Simulation summary

the reaction Ni(iPr-amd)2* → Ni(iPr-amd)* + iPr-amd* on Al/Ni-terminated NiAl(110) precovered with 12.2 Al per nm², 1.64 nm² cell, iPr-amd: N,N'-diisopropylacetamidinate / r²SCAN+rVV10//rev-vdW-DF2 (remark: the same calculation in rev-vdW-DF2 missed its lab check on clean surfaces' barriers; the saddle has no imaginary mode on a rigid slab; the surface itself rearranges; the clean surface was searched harder than the layer; it binds differently on the clean surface) / transition-state energy relative to that on the clean surface, both referenced to the gas phase -0.90 eV
SiO2(101) (α-cristobalite, 4.9 single silanols/nm²), band of the antisymmetric N-H stretch of NH2 bonded to N and Ru (one mode per cell) at the reacting site after the step O-Ru(EtCp)* + N2H4 → O-Ru(NHNH2)* + EtCpH (earlier: Ru(EtCp)(dmpd) binds at O-H and loses dmpd as Hdmpd; dmpd = 2,4-dimethylpentadienyl), cell area 1.6 nm² / r²SCAN+rVV10 (remark: the product may have lower forms) / average length of the stretching bonds 1.017 angstrom / Cartesian IFC between the bonded atoms in the bond direction 39.5 eV/Å²
theta-Al2O3, pair made of Ga at the Al position and Hf at the Al position, charge 0, spin 1/2, on the Al site with 4 O at a mean 1.77 Å and the Al site with 6 O at a mean 1.93 Å, about C1 symmetry, nucleus: Ga with 4 O at 1.86 to 1.87 Å, part of the defect, 2.93 Å from the atom with the most spin / HSE06 (remark: this charge is never the stable one; the isotropic part lacks core polarization) / ⁶⁹Ga A-tensor eigenvalue of least magnitude 558 MHz / intermediate-magnitude principal value of the ⁶⁹Ga hyperfine tensor 562 MHz / largest-magnitude principal value of the ⁶⁹Ga hyperfine tensor 645 MHz
(110)-oriented silicon with hydrogen surface termination outside the reaction site, band of the Si-H stretch of SiH2 bonded to Ge and Si (2 modes per cell) at the reacting site after the step Si2H6(g) → Si2H5* + H* (at two bonded surface atoms (bare Si and bare Ge)), cell area 1.3 nm² / r²SCAN+rVV10 (remark: the product may have lower forms) / min. harmonic freq. in the band 2162 1/cm / maximum harmonic wavenumber among the band's modes 2184 1/cm / harmonic vibrational wavenumber for light polarised along the surface normal 2168 1/cm / ν̃_harm for in-plane polarised light 2174 1/cm
amorphous In-Zn oxide (In:Zn = 1:2), Zn atom (bonded to 4 O; 3.92 Å from the defect) at interstitial H (charge +1; as a hydroxyl; nearest metals In at 2.5 Å, In at 2.5 Å, In at 2.6 Å, In at 2.7 Å and In at 3.5 Å) / HSE06 on r²SCAN geometries (remark: such values missed their lab check; a learned potential made the glass; includes a lasting rearrangement of the glass) / C_Q(⁶⁷Zn) -25.8 MHz
non-crystalline In-Zn oxide of metal composition In:Zn = 5:1, O atom (of those within 4 Å) whose 1s level changes most at an O vacancy (charge 0) / LAK with a full core hole on r²SCAN geometries (remark: such values missed their lab check; a learned potential made the glass; most sites may ionize in a larger cell; some sites aren't minima in HSE06; some sites include a lasting rearrangement of the glass) / O K-edge XAS onset energy averaged over 21 sites (at a cross section of 0.25 Mb, broadened by 1 eV, aligned to the experimental ZnO peak) 531.29 eV / minimum O K-edge absorption onset over 21 sites (cross-section threshold 0.25 Mb, 1 eV broadening, calibrated to the measured ZnO peak) 530.43 eV / O K-edge XANES onset energy (maximum across 21 sites, 0.25 Mb cross-section criterion, 1 eV broadening, energy scale aligned with the measured ZnO peak) 531.83 eV / site-to-site variation in the oxygen K-edge onset (1σ, 21 sites) 0.31 eV / mean O K-edge onset energy of the 3 sites coordinated by 2 In and 2 Zn (at a cross section of 0.25 Mb, 1 eV broadening, aligned to the experimental ZnO peak) 531.47 eV / site-averaged O K-edge XANES onset energy (4 sites with 3 In nearest neighbors, 0.25 Mb cross-section criterion, 1 eV broadening, energy scale aligned with the measured ZnO peak) 531.07 eV
O vacancy close to the o-HfO2(100)/a-SiO2 heterointerface, 0.3 Å from interface 2 on the o-HfO2 side, site with 2 Hf and 1 Si neighbours / r²SCAN (remark: one site in one model; a metastable level in HSE06; the defect moves or rebonds away from this site; a nearby site is lower; a lower state of another sort isn't counted; not converged with the cell's size; the same calculation in HSE06 missed its lab check) / position of the +2/+1 level above the valence-band top of orthorhombic HfO2 4.20 eV
monoclinic ZrO2, Pd at the Zr position, charge -1, spin 1/2, about C1 symmetry, nucleus: Zr with 7 O at 2.00 to 2.32 Å, 3.94 Å from the atom with the most spin / DD-PBE0 on HSE06 geometries (remark: hardly checked against measurements for such a metal; the isotropic part is numerically unsure by about 3 MHz; the isotropic part lacks core polarization) / isotropic hyperfine parameter a for zirconium-91 -5.29 MHz
sphalerite ZnSe, Se self-interstitial, spin state with total moment 1 μB for defect charge +1 and 0 μB for defect charge 0 / DD-r²SCAN (remark: such barriers missed their lab check, and real ones can be far lower) / classical h⁺ capture barrier (CCD curve crossing, q_initial = 0) 0.08 eV / Marcus hole-capture barrier, q = 0 0.02 eV
second transition state (TS2) on the pathway in which OH⁻ attacks SiF3-OSi(OH)3 (a cluster representing SiO2) in water and breaks its Si–O bond, 2 further explicit waters, etchant at 1 mol/L, associative path; at this point: Si-O forms / ωB97M-V/SMD//B3LYP-D4 / Wiberg bond order (WBO) of the silicon–oxygen bond to the leaving group 0.62 / net atomic charge of the silicon centre from intrinsic atomic orbitals 1.97 e / leaving-oxygen IAO charge -1.04 e / Wiberg bond index of the forming Si–O bond 0.16
p(2×2) asymmetric-dimer reconstruction of clean Ge(100), surface Ge atom (bonded to 3 Ge, and to Cl of the adsorbate; 0.5 Å below the adsorbate-free surface's top heavy atom) beside the adsorbed product of the step AlCl3 → AlCl2* + Cl*, θ = 0.78 nm⁻² / PBEsol ΔSCF on r²SCAN+rVV10 geometries (remark: its lab check passed, but had no case like this; a 3p hole stands in for the 3d one; the product may have lower forms) / Ge 3d5/2 BE (vs. E_vac of the adsorbate-free surface, one-point calibration to experiment) 34.29 eV / Ge 3d5/2 binding energy shift relative to the substrate peak 0.47 eV
a-HfO2 (6.7 F/nm²), surface Hf atom (bonded to 5 O and F, and to F of the adsorbate; 3.3 Å below the adsorbate-free surface's top heavy atom) beside intact adsorbed SiF4, θ = 0.84 nm⁻² / r²SCAN on r²SCAN+rVV10 geometries (remark: one small patch, and a learned potential made the glass; the surface is metastable, as it has a lower form; a bond of the surface opens) / Hf Bader charge (ground state) 2.68 e / atoms-in-molecules (AIM) charge on Hf with the core vacancy present and its charge counted 2.83 e
OH-covered β-Ga2O3(010) (terminal hydroxyl density 5.8 nm⁻², bridging hydroxyl density 5.8 nm⁻²), F atom (bonded to Mo, and to Ga of the surface; one of 3 alike) of intact adsorbed MoF6, θ = 0.73 nm⁻² / PBEsol ΔSCF on r²SCAN+rVV10 geometries (remark: not checked against measurements; at best metastable, as a reacted form is lower; a bond of the surface opens) / F 1s core-level shift (CLS) from the line of F bound to Mo in gas-phase MoF6 -2.70 eV
RhCl(PF3) adsorbed on Rh(100) / rev-vdW-DF2 (remark: this method missed its lab check) / ΔE_f (vs. Rh(s), HCl(g), HF(g), PH3(g), H2(g)) -3.63 eV
H interstitial near the SiO2/4H-SiC(11-20) interface, site in a-SiO2 at 4.3 Å from interface no. 1, bound to 1 O in the +1 state and to 1 Si in the -1 state / r²SCAN (remark: one site in one model; a metastable level in HSE06; its rebonding leaves an atom further out short of a bond; the H stays a proton, with its electrons on the stack's own atoms; not converged with the cell's size; the same calculation in HSE06 missed its lab check) / E_t − E_v (+1/0), 4H-SiC 2.17 eV
hexafluorobutadiene adsorbed on Si0.5Ge0.5(100), with OH on each dimer's Si and H on its Ge, on alternate sides of the row, molecularly adsorbed at 0.82 per nm² / ωB97M-V//r²SCAN+rVV10 (remark: not checked against measurements; one random arrangement of the alloy; at best metastable, as a reacted form is lower in r2SCAN+rVV10) / adsorption energy, negative when adsorption is favourable -0.50 eV
HfZrO4 [Pc], pair made of N at the O position and N at the O position, polar orthorhombic phase, Hf and Zr in alternate (001) planes, charge +1, spin 1/2, on the O site with 1 Hf and 2 Zr at a mean 2.11 Å and the O site with 1 Hf and 2 Zr at a mean 2.11 Å, about C1 symmetry, nucleus: Zr with 6 O at 2.11 to 2.34 Å and 1 N at 2.19 Å, 3.03 Å from the atom with the most spin / DD-PBE0 on HSE06 geometries (remark: the isotropic part lacks core polarization) / ⁹¹Zr anisotropic hyperfine coupling constant b (A∥ = a + 2b) -8.01 MHz
non-crystalline In-Ga oxide of metal composition In:Ga = 1:1, In atom (bonded to 6 O at 2.03 to 2.29 Å), defect-free, melt-quenched sample 8 / r²SCAN (remark: such values missed their lab check, which had only other elements; a learned potential made the glass) / quadrupole coupling constant C_Q of ¹¹⁵In -228 MHz / quadrupolar asymmetry parameter η_Q 0.62
a-InGaZnO4 (cooled at 3 K/ps) with interstitial O, averaged across sites / HSE06 + transition-state theory with r²SCAN prefactors (remark: a learned potential made the glass; not checked against measurements; it may sooner change its charge at some sites; a lower hop is often missed) / log10 of the lowest-barrier hop rate per second, charge -2, spare oxide ion moving on, at 100 °C 2.6 / log10 of the lowest-barrier hop rate per second, charge -2, spare oxide ion moving on, at 250 °C 5.5 / log10 of the lowest-barrier hop rate per second, charge -2, spare oxide ion moving on, at 400 °C 7.1
the second transition state in the aqueous cleavage of the Si-C bond of SiF3-CH=CH2 (a cluster model of a low-k film, as made or after a plasma) by acid hydrolysis with H3O⁺, 3 further explicit waters, etchant at 1 mol/L, associative path; at this point: Si-O forms, Si-C breaks and 2 H transfers / B3LYP-D4/C-PCM / Si–C distance to the leaving group 1.963 angstrom / magnitude of the imaginary vibrational frequency 876 1/cm / silicon–oxygen separation along the forming bond 3.294 angstrom / ∠(forming bond, bond to LG) 54 °
AlN [F-43m], Sb on Al's site at the intrinsic stacking fault on (111), charge 0 / PBEsol on rescaled r²SCAN geometries (VASP) (remark: not checked against measurements) / segregation energy at the site closest to the fault plane (negative = bound) 0.358 eV / ΔE_seg (most favorable site near the fault, negative = segregation favored) 0.022 eV
interstitial hydrogen near the interface between SiO2 and Si(111), bonded to 2 Si (charge +1) or 1 Si (charge -1), 9.0 Å into Si from interface 2 / HISS (remark: one site in one model; the same calculation in HSE06 missed its lab check) / effective U for charge state 0 -0.23 eV
SiO2 on Si0.75Ge0.25(001) pseudomorphic to Si, Si atom (bonded to 1 H at 1.66 Å, 3 Si at 2.32 to 2.33 Å and 1 Ge at 2.57 Å; bonded to the added H; 8.0 Å into the Si0.75Ge0.25 from the other interface) at interstitial H (charge -1; 8.9 Å into the Si0.75Ge0.25 from the interface) in a stack / r²SCAN ΔSCF on HSE06 geometries (remark: atoms' shifts narrowly missed their lab check; one small model of the interface; the alloy is an ordered stand-in; the frozen core made Si's shifts 12% too large in test molecules) / ΔBE (Si 2p, same atom, with defect minus without) -0.44 eV
aqueous WO2(OH)-OWO2OH + OH⁻ reaction (W–O cleavage, WO3 cluster model), 1 further explicit water, etchant at 1 mol/L, hydrolysis / ωB97M-V/SMD//B3LYP-D4 (remark: this method missed its lab check; includes the metal's uptake of water; the metal may hold too few waters; with so few waters the separated reactants lie too high, so the etchant seems too reactive; forms with a further bridge, which can be much lower, were left out) / Gibbs free energy of association of the separated reactants into the reactant complex at 25 °C -130.7 kJ mol⁻¹